First-principles data

According to r²SCAN, BaCoTe3 [Pbcm] has an average volume per atom of 36 A^3/atom.